Computed values

| Formula | System | Method | Remark | Result |
|---|---|---|---|---|
| IrO(CH2CHCHCH2)* dissociation to Ir(CH2CHCHCH2)* + O* at the (100) surface of iridium | - | harmonic transition-state theory on RPBE//rev-vdW-DF2 | - | log10 of the forward rate constant in s⁻¹ at 200 °C 4.8; log10 of the forward rate constant in s⁻¹ at 300 °C 6.2; log10 of the forward rate constant in s⁻¹ at 400 °C 7.1; log10 of the reverse rate constant in s⁻¹ at 300 °C, per site at unit coverages 4.0 |
| reaction Ru(cyclo[C(C(CH3)2)CHCHC(CH3)CHCH])* → Ru* + cyclo[C(C(CH3)2)CHCHC(CH3)CHCH]* on Ru(0001) | - | harmonic transition-state theory on r2SCAN+rVV10//rev-vdW-DF2 | the same calculation in rev-vdW-DF2 missed its lab check on barriers; an adsorbate's ring lies on the surface, and has nearly left its metal; the barrier may be too low, as DFT didn't follow the whole path | log10 of the forward rate constant in s⁻¹ at 200 °C 7.2; log10 of the forward rate constant in s⁻¹ at 300 °C 8.0; log10 of the forward rate constant in s⁻¹ at 400 °C 8.5 |
| reaction O3* → O2* + O* on Rh(211) precovered with 1.7 hfac per nm² | 1.78 nm² cell, hfac: hexafluoroacetylacetonate | harmonic transition-state theory on optB88-vdW//rev-vdW-DF2 | the same calculation in rev-vdW-DF2 missed its lab check on clean surfaces' barriers; it may split as it lands; the layer has a lower arrangement that the search missed; the search may have missed a lower arrangement of the layer | log10 of the forward rate constant in s⁻¹ at 200 °C 12.8; log10 of the forward rate constant in s⁻¹ at 300 °C 12.8; log10 of the forward rate constant in s⁻¹ at 400 °C 12.8 |
| the reaction MoCp2Cl2* → MoCp2Cl* + Cl* on Mo(110) precovered with 3.4 C2H5 per nm² | 1.75 nm² cell | harmonic transition-state theory on RPBE//rev-vdW-DF2 | an adsorbed state may be short-lived; it may split as it lands; may be too fast, as any rise to the separated fragments isn't counted | log10 of the forward rate constant in s⁻¹ at 200 °C 7.4; log10 of the forward rate constant in s⁻¹ at 300 °C 8.2; log10 of the forward rate constant in s⁻¹ at 400 °C 8.8 |